Computed values

Task: estimate the r²SCAN result for rhombohedral BiLuO3 (R3c).
Answer: first moment of the normalized lutetium partial phonon density of states 137 cm⁻¹, first moment of the normalized bismuth partial phonon density of states 102 cm⁻¹ and first moment of the normalized oxygen partial phonon density of states 371 cm⁻¹

Task: estimate the r²SCAN result for orthorhombic Li3BS3 (Pnma).
Answer: average on-site force constant of Li 40 N/m, average on-site force constant of B 293 N/m and average on-site force constant of S 156 N/m